* gas-phase reaction Ga(iPr-amd)3 → Ga(iPr-amd)2 + iPr-amd, iPr-amd: N,N'-diisopropylacetamidinato: a collision-limit estimate on PBE0-D3(BJ) (remark: not checked against measurements) log10 of an upper bound on the high-pressure rate constant in s⁻¹ (200 °C) -15.3, log10 of an upper bound on the high-pressure rate constant in s⁻¹ (300 °C) -8.7, log10 of an upper bound on the high-pressure rate constant in s⁻¹ (400 °C) -4.1
* Al(C$_2$H$_5$)$_3$(ads) on θ-CuAl$_2$(001) (Al-term., 8.2 Cl/nm² preadsorbed), lateral cell area: 1.46 nm²: r²SCAN+rVV10//rev-vdW-DF2 (remark: the same calculation in rev-vdW-DF2 missed its lab check on clean surfaces; the surface itself rearranges; it binds differently on the clean surface) change in adsorption energy from the clean surface (positive if weaker) 0.66 eV
* amorphous In-Ga-Zn-O (In:Ga:Zn = 1:1:4), O atom (bonded to 1 In and 3 Zn at 1.90 to 2.46 Å), sample 1, generated by quenching, no defect introduced: r²SCAN with semicore states (remark: such values missed their lab check; a learned potential made the glass) quadrupole coupling C_Q of ¹⁷O 2.37 MHz
* amorphous In-Ga oxide (In:Ga = 3:1), In atom (bonded to 6 O; 3.02 Å from the defect) at interstitial H (charge -1; as H on metal; nearest metals Ga at 1.5 Å, Ga at 3.0 Å, In at 3.0 Å, Ga at 3.1 Å and Ga at 3.2 Å): r2SCAN (remark: not checked against measurements; a learned potential made the glass; usually not the lowest form at this charge; without the cell's charged background, about 0.2 eV higher per unit of positive charge; with the core hole its sign may differ) initial-state In 1s binding-energy shift (relative to its element's mean in the defect-free film) 0.07 eV, initial-state In 1s binding-energy shift (relative to the same atom without the defect) 0.09 eV
* amorphous Si$_3$N$_4$ surface with 4.3 NH$_2$ nm⁻² and 4.3 NH nm⁻², reaction [C5H7O2]* + Mo(CO)6 → [C5H7O2]Mo(CO)5* + CO at a full inhibitor layer of acetylacetone (enol) (bound by Hacac + NH2* → C5H7O2* + NH3; 3.4 per nm²), slab cell with a surface area of 1.16 nm²: ωB97M-V//r²SCAN+rVV10 (remark: not checked against measurements; its edge-sharing tetrahedra may be unusually reactive; one patch of a glass that a learned potential made; the slab has a lower form) transition-state energy (relative to the separated reactants) 0.66 eV, activation barrier (from the adsorbed state) 1.20 eV, reaction energy (from the separated reactants to the adsorbed products) 0.29 eV, reaction energy (from the separated reactants to the separated products) 0.29 eV
* the reaction CH3N(CH3)CH2CHN(CH2)CH3* → CH3N(CH3)CH2CHN(CH)CH3* + H* on Al/Co-terminated CoAl(110): harmonic transition-state theory on RPBE//rev-vdW-DF2 log10 of the forward rate constant in s⁻¹ (200 °C) 9.9, log10 of the forward rate constant in s⁻¹ (300 °C) 10.6, log10 of the forward rate constant in s⁻¹ (400 °C) 11.1, log10 of the backward rate constant in s⁻¹ (300 °C, per site at unit coverages) 4.4
* isolated system of one neutral lithium atom and one neutral krypton atom, lowest electronic state identified: scalar-relativistic r²SCAN highest occupied orbital energy (1.4 Å apart) -2.79 eV, highest occupied orbital energy (1.5 Å apart) -2.73 eV, highest occupied orbital energy (1.6 Å apart) -2.69 eV, highest occupied orbital energy (1.8 Å apart) -2.65 eV, highest occupied orbital energy (2 Å apart) -2.65 eV, highest occupied orbital energy (2.2 Å apart) -2.69 eV
* ZrAs (Fm$\bar{3}$m, No. 225), r²SCAN geometry: r²SCAN + Boltzmann transport with a constant relaxation time (remark: this method missed its lab check on Hall coefficients for a constant mean free path; the lattice has imaginary phonons at 295 K in one or more functionals) ordinary weak-field Hall coefficient at 295 K (negative if electron-like) -2.24 ×10⁻¹⁰ m³/C
* wurtzite BeO (P63mc), interstitial C, in the lowest form on its migration path: r2SCAN (remark: a rival form or path lies close; not checked against measurements) relaxation volume (charge -2, Fermi level at the valence band top) 20.0 Å³, relaxation volume (charge -2, Fermi level at the conduction band bottom) 4.1 Å³
* clean W(110), Si atom (in H7NSi3; bonded to 3 H and N, and to 2 W of the surface) of reacted trisilylamine (split into H8NSi3 (on W) and H (on W)), at a coverage of 0.88/nm²: r²SCAN+rVV10 (remark: other products may be lower) shortest bond length Si-H 1.48 Å, longest bond length Si-H 1.70 Å, bond length Si-N 1.81 Å, bond length Si-W (to the surface) 2.57 Å, height above the adsorbate-free surface's top heavy atom 2.0 Å
* monolayer H-WSTe (Te-W-S from bottom to top) on monolayer WSe$_2$ with AbA CaC stacking, site order bottom to top, uppercase = anion, coherently strained layers: HSE06-D3(BJ) on r²SCAN+rVV10 geometries (remark: not checked against measurements) electrostatic potential step (vacuum above minus below) -1410.5 mV
* the gas-phase reaction Al(CH3CH(CH2)CH3)2Cp → Al(CH3CH(CH2)CH3)(CH3CHCH2)Cp + CH3: RPBE//PBE0-D3(BJ) (remark: not checked against measurements) reaction enthalpy at 298 K 276.0 kJ/mol
* oxygen vacancy (V_O) close to the interface between amorphous HfO$_2$ and amorphous InGaZn$_4$O$_7$, layer: amorphous HfO$_2$, distance from interface 1: 1.0 Å, bonded atoms: 2 Hf + 1 Zn: TASK (remark: one site in one model; one charge is only metastable; the defect moves or rebonds away from this site; not converged with the cell's size; a charge may be bound only by the small cell; a lower structure may be missing; the same calculation in HSE06 missed its lab check) transition level above valence band of amorphous InGaZn4O7 (+2/+1) 4.43 eV
* perovskite phase of CaHfO$_3$, (111) film, +2% epitaxial strain, P21/c structure, pseudocubic cell with a ≤ b ≤ c: LDA (remark: not checked against measurements) lattice constant a 3.951 Å, lattice constant b 3.951 Å, lattice constant c 3.982 Å, volume per formula unit 62.10 Å³, mean bond angle at the anions that join octahedra 145.5 degrees, largest deviation of a cell angle from 90° 1.9 degrees
* gas-phase reaction TiCpI3 → TiCpI2 + I: PBE0-D3(BJ) bond dissociation enthalpy at 298 K 208.0 kJ/mol, reaction entropy at 298 K and 1 bar 165 J/(mol K)
* Ti5Si3 (P63/mcm), interstitial O, most stable site, O next to 6 Ti, O taken from H2O with release of H2: PBEsol on rescaled r²SCAN geometries (remark: not checked against measurements) solution energy (without zero-point energy) -3.06 eV, solution energy (with zero-point energy from r2SCAN) -3.30 eV
* gas-phase dissociation Sn(NHMe)(NEtMe)⁺ → Sn(NEtMe)⁺ + NHMe: ωB97M-V//ωB97X-D3(BJ) (remark: not checked against measurements) dissociation energy at 0 K 1.85 eV
* bare Mo(110) vs. a-SiO$_2$ (4.1 OH/nm²), initial uptake of trimethylgallium after the inhibitor aniline (100 Pa; a layer with a one-molecule gap in each cell wherever it stays), precursor gas at 10 Pa: transition-state theory on rev-vdW-DF2//r²SCAN+rVV10 (no better than guessing on published processes) (remark: this method missed its lab check on sticking probabilities; first steps on ideal surfaces, not a film's selectivity; one patch of a glass that a learned potential made; the limits are for a further step that takes 1 s or no time; the slab has a lower form; this approach missed its lab check on selectivity; uptake on Mo(110) may be too high) lower limit of log10 of the uptake rate on Mo(110) over that on SiO2 (350 °C) 1.2, upper limit of log10 of the uptake rate on Mo(110) over that on SiO2 (350 °C) 2.6
* amorphous GaZnO_x (Ga/Zn = 1/5), O atom (bonded to 4 Zn; 3.45 Å from the defect) at an O vacancy (charge +2; the missing O was bonded to 4 Zn; nearest metals Zn at 2.3 Å, Zn at 2.7 Å, Zn at 2.8 Å, Zn at 3.4 Å and Zn at 3.7 Å): HSE06 on r²SCAN geometries (remark: such values missed their lab check; a learned potential made the glass; the sign means little, as η is near 1) quadrupole coupling C_Q of ¹⁷O -2.09 MHz
* gas-phase dissociative ionization e⁻ + Hf(NHMe)(OMe)3 → Hf(OMe)3⁺ + NHMe + 2 e⁻: r²SCAN-D4//ωB97X-D3(BJ) (remark: not checked against measurements) thermochemical threshold energy at 0 K 9.91 eV
* amorphous In-Ga-Zn-O (In:Ga:Zn = 4:2:3), Zn atom (bonded to 4 O; 3.69 Å from the defect) at an O vacancy holding one H (charge +1; as H on metal; the missing O was bonded to 1 In, 1 Ga and 2 Zn; nearest metals Zn at 1.8 Å, Zn at 2.1 Å, In at 2.5 Å, Ga at 2.9 Å and Zn at 3.4 Å): r2SCAN (remark: not checked against measurements; a learned potential made the glass; without the cell's charged background, about 0.2 eV higher per unit of positive charge; with the core hole its sign may differ) initial-state Zn 1s binding-energy shift (relative to its element's mean in the defect-free film) 0.23 eV, initial-state Zn 1s binding-energy shift (relative to the same atom without the defect) 0.10 eV
* 4H-SiC (P63mc), Ti on Si's site next to a vacancy of C, 4H polytype, charge -1, spin 1/2, on the hexagonal site of C and the quasi-cubic site of Si, about Cs symmetry, nucleus: Si with 3 C at 1.89 to 1.92 Å, 2.75 Å from the atom with the most spin, mean of 2 alike: HSE06 net spin on the atom (in its Voronoi cell) 0.159 electrons, net s spin on the atom (in its PAW sphere) 0.018 electrons, net p spin on the atom (in its PAW sphere) 0.054 electrons, net d spin on the atom (in its PAW sphere) 0.006 electrons
* SiH3(NMe2) adsorbed on bare Si0.5Ge0.5(100), with buckled dimers (p(2×2)), coverage 0.82 per nm², intact: r²SCAN+rVV10 (remark: one random arrangement of the alloy; at best metastable, as a reacted form is lower in r2SCAN+rVV10) net Bader charge on the adsorbate -0.12 e, vacuum level shift on adsorption -0.97 eV
* melt-quenched amorphous InGaZnO$_4$ (quench rate 3 K/ps), O atom (bonded to 2 Ga and 1 Zn at 1.82 to 1.95 Å), sample 5, generated by quenching, no defect introduced: HSE06 on r²SCAN geometries (remark: such values missed their lab check; a learned potential made the glass) quadrupole coupling C_Q of ¹⁷O 5.29 MHz